DFT results

1. SnCuPdZn (I-4m2, No. 119): LDA (VWN) calculated band gap 0.00 eV
2. NbTaS3Se (P3m1): hybrid DFT (HSE06) calculated band gap 0.00 eV
3. Lu₂CsF₇ (Cmmm, No. 65): DFT-PBEsol calculated band gap 6.29 eV
4. AgPdLu₂ (P4/mmm, No. 123), under uniaxial strain of +1% in the [110] direction: WC calculated band gap 0.00 eV
5. Mg2SbN3 (Cmc21), on the lattice of Mg2AsN3: DD-RSH-CAM calculated band gap 3.88 eV
6. Cu2CoCrO4 (C2/m), -1.2% biaxial strain in the (001) plane: DFT-PBEsol calculated band gap 0.65 eV
7. TaO (P4/nmm, No. 129), at the lattice parameters of VO: hybrid DFT (HSE06) calculated band gap 0.00 eV
8. AlBP2 (Pmn21), +1.5% uniaxial strain along [100]: GLLB-SC calculated band gap 1.17 eV
9. w-AlN: PBE0 calculated band gap 6.51 eV [experiment: band gap = 6.2 eV (2H, 300 K)]
10. Ca₂KCsP₂ (P4mm, No. 99): SCAN calculated band gap 1.85 eV
11. Al₄GaInN₅As (Cm, No. 8): hybrid DFT (HSE06) calculated band gap 0.00 eV
12. AlIrHfSr (F-43m, No. 216): HSE03 calculated band gap 1.06 eV